ordered Hf1.5Zr1.5N in #155, (1,1) superlattice | SevenNet-l3i5 (machine-learned potential) | bulk elastic modulus: 134 GPa
Y2RuZnB in P4/mmm | DFT-HSE06 | calculated band gap: 0.0 eV
ordered Sn3Te0.5Se0.5 in #47, (1,1) superlattice | DFT-PBEsol | average bond length from Te to its 6 closest atoms: 3.094 Å
Ta4MnP in P4/mcc | MS0 | calculated band gap: 0.0 eV
4H-S2Sn | MVS | CBM effective mass: 0.44 m_0
ordered Si0.5Ge0.5O2 in #82, (1,1) superlattice | DFT-HSE06 | density ρ: 2.881 g/cm^3 | cell length a: 5.042 Å | c lattice constant: 7.471 Å | average bond length from Si to its 4 closest atoms: 1.618 Å
CdHgRu4P2 in C2/m, 2 + 2 superlattice | BEEF-vdW (remark: doubtful: it includes the strain energy of another functional's geometry) | formation energy from the elements: -0.2 eV/atom
AlAs in #136 | DFT-r2SCAN | median energy of optical transitions: 4.866 eV